| compound | space group | functional | remark | result |
|---|---|---|---|---|
| In4Pd6Ba | P-6m2 | r2SCAN | - | unscreened plasma energy of the conduction electrons 3.74 eV; plasmonic FOM (−Re ε/Im ε) at 633 nm 0.43; α_s (opaque sample) 36 %; T_vis of a 10 nm film 31 %; hyperbolic window width 0.00 eV; mean imaginary part of the interband dielectric function from 800 to 2500 nm 44 |
| Pb2TlKCl8 | P2/m | r2SCAN+rVV10 | - | NN Tl–Cl separation 2.60 Å; NN Pb–Cl separation 2.80 Å; NN K–Cl separation 3.00 Å |
| VNb4O12 | P1 | r2SCAN+U shifted to the HSE06 gap | - | direct optical absorption onset E_onset at 1 μm⁻¹ 3.19 eV; calculated onset–gap separation (E_onset − E_gap) 0.13 eV; direct optical absorption onset E_onset at 10 μm⁻¹ 4.59 eV; direct-transition absorption coefficient α(589 nm) 0.00 per μm; photovoltaic efficiency limit of a 0.5 μm film from direct optical transitions 1.9 % |
| Zn4Ni2Sr3 | C2/m | r2SCAN | - | Sr 4d projected DOS at the Fermi level (states/eV per Sr atom) 0.61; Ni 3d projected DOS at the Fermi level (states/eV per Ni atom) 0.48; Zn 3d projected DOS at the Fermi level (states/eV per Zn atom) 0.008 |
| Mn3Zr2Ge | P63/mmc | r2SCAN | - | closest Mn–Mn contact distance 2.58 Å; NN Mn–Ge separation 2.60 Å; NN Zr–Mn separation 2.94 Å |
| Sc3ZrCu2 | P4/mmm | r2SCAN | - | DOS at E_F 0.78 per eV per atom |
| Zn2Cd2CsAs3 | P4mm | r2SCAN+rVV10 | - | valence-band hole effective mass within the ab plane 0.45 m_0; hole effective mass along [001] 3.9 m_0 |
| La3Ge3Cl2 | C2/m | r2SCAN+rVV10 | - | plasma energy ħω_p 1.85 eV; √⟨v_F²⟩ 3.46 ×10⁵ m/s; bulk resistivity × electron mean free path 52.1 ×10⁻¹⁶ Ω m²; lowest plasma frequency ω_p 0.63 eV; ħω_p (max) 2.82 eV; figure of merit ρλ along the optimal transport axis 23.5 ×10⁻¹⁶ Ω m² |
| VSn2NaCl8 | P2/m | r2SCAN+U+rVV10 | - | n(Sn 5s) per atom summed over filled states 1.9; tin 5s band centre (filled states only, valence band top at zero) -4.75 eV; n(Sn 5p) per atom summed over filled states 1.3; n(V 3d) per atom summed over filled states 3.4; vanadium 3d band centre (filled states only, valence band top at zero) -2.20 eV; n(Cl 3p) per atom summed over filled states 5.5 |
| Pt2BaGeSi | P4/nmm | r2SCAN | - | (ρλ)_max (worst transport axis) 49.7 ×10⁻¹⁶ Ω m² |
| Al28Cr8Y3 | C2/m | r2SCAN | - | total magnetic moment per atom 0.00 μB per atom |
| IrNi2Co | P2/m | r2SCAN | metallic, and in good metals electrons carry most of the heat | B/G ratio 2.03; compressional wave velocity 5.59 km s⁻¹; shear wave velocity 3.05 km s⁻¹; average sound speed v_avg 3.40 km s⁻¹; T_Debye 445 K; κ_ph,min 1.3 W/mK |
| Rb3Sc2PuS6 | C2/m | HSE06 | - | calculated minimum direct energy gap 2.58 eV |
| MgAu(SeO3)2 | C2/m | r2SCAN | - | b-axis hole effective mass 3.6 m_0; hole effective mass along [001] 6.5 m_0; m_h* (⊥ bc plane) 48 m_0 |
| Li2Sn(BO3)2 | P-3 | r2SCAN+rVV10 | - | calculated VBM–CBM gap 4.55 eV |
| CaTiVIr2 | I-4m2 | r2SCAN | - | real part of the dielectric constant at a wavelength of 633 nm 5.3; optical dielectric constant (imaginary part, 633 nm) 16 |